First-principles data

quaternary Heusler MnFeNiGa [F-43m] by r2SCAN meta-GGA => states at the Fermi level per eV per atom of its element (Mn 3d) 0.35, states at the Fermi level per eV per atom of its element (Fe 3d) 0.73, states at the Fermi level per eV per atom of its element (Ni 3d) 0.33, states at the Fermi level per eV per atom of its element (Ga 4s) 0.026, states at the Fermi level per eV per atom of its element (Ga 4p) 0.22
Mn$_{8}$WNb$_{3}$ [P3m1, #156] by r2SCAN meta-GGA => states at the Fermi level per eV per atom of its element (Nb 4d) 0.89, states at the Fermi level per eV per atom of its element (W 5d) 0.73, states at the Fermi level per eV per atom of its element (Mn 3d) 0.43